Computed values

Calculations on the electron-induced heterolytic cleavage SiFCl → SiF⁺ + Cl⁻ in the gas phase with PBE0-D3(BJ)//ωB97X-D3(BJ) (remark: not checked against measurements) yield a thermochemical threshold energy at 0 K of 8.60 eV.
Calculations on the process ZrCl2Br(g) + e⁻ → ZrClBr(g) + Cl⁺(g) + 2e⁻ with PBE0-D3(BJ)//ωB97X-D3(BJ) (remark: not checked against measurements) yield a thermochemical threshold energy at 0 K of 18.18 eV.